{"formula": "Cu2AuSn4", "sg": "R-3m", "xc": "r2SCAN meta-GGA", "average volume per atom [Å³/atom]": 21.2}
{"formula": "Ca2ZnOsO6", "sg": "P21/c", "xc": "r2SCAN meta-GGA", "average volume per atom [Å³/atom]": 11.5}
{"formula": "KYCuBr6", "sg": "C2", "xc": "r2SCAN+U+rVV10", "average volume per atom [Å³/atom]": 32.5}
{"formula": "KTl3Cr2O8", "sg": "P-3m1", "xc": "r2SCAN meta-GGA", "average volume per atom [Å³/atom]": 17.8}
{"formula": "Mn3Al", "sg": "I4/mmm", "xc": "r2SCAN meta-GGA", "average volume per atom [Å³/atom]": 13.4}
{"formula": "Sc2AuSn", "sg": "I4/mmm", "xc": "r2SCAN meta-GGA", "average volume per atom [Å³/atom]": 20.6}
{"formula": "RbPbSbO4", "sg": "P21/m", "xc": "r2SCAN meta-GGA", "average volume per atom [Å³/atom]": 21.7}
{"formula": "CaCo2Ga9", "sg": "P6/mmm", "xc": "r2SCAN meta-GGA", "average volume per atom [Å³/atom]": 16.7}
{"formula": "AgNpSbS4", "sg": "Imma", "xc": "r2SCAN+rVV10", "average volume per atom [Å³/atom]": 25.0}
{"formula": "YSc3Ga2", "sg": "Pmc21", "xc": "r2SCAN meta-GGA", "average volume per atom [Å³/atom]": 22.7}
{"formula": "Ba5Ga6", "sg": "P63/mcm", "xc": "r2SCAN meta-GGA", "average volume per atom [Å³/atom]": 34.6}
{"formula": "CoNi2GeH", "sg": "P4/mmm", "xc": "r2SCAN meta-GGA", "average volume per atom [Å³/atom]": 9.2}
{"formula": "MnCr2Se3S", "sg": "Cm", "xc": "r2SCAN meta-GGA", "average volume per atom [Å³/atom]": 19.8}
{"formula": "Pd4PtCu3", "sg": "Immm", "xc": "r2SCAN meta-GGA", "average volume per atom [Å³/atom]": 13.7}
{"formula": "Cu7Zn2Al2", "sg": "Imm2", "xc": "r2SCAN meta-GGA", "average volume per atom [Å³/atom]": 12.8}
{"formula": "NbRuRhGe", "sg": "I-4m2", "xc": "r2SCAN meta-GGA", "average volume per atom [Å³/atom]": 14.7}